According to HSE06 on r2SCAN geometries, an In atom (bonded to 5 O; to 6 O without the defect; 2.54 Å from the defect) at interstitial H (charge -1; as a hydroxyl; nearest metals Ga at 2.3 Å, In at 2.5 Å, In at 2.5 Å, In at 2.8 Å and Ga at 3.1 Å) in indium gallium oxide (amorphous, 1 In per 2 Ga) (remark: such values missed their lab check, which had only other elements; a learned potential made the glass; metals trap two of the electrons, and in HSE06 such forms are almost never as stable as charge +1; includes a lasting rearrangement of the glass) has a ¹¹⁵In quadrupolar coupling constant C_Q of 230 MHz.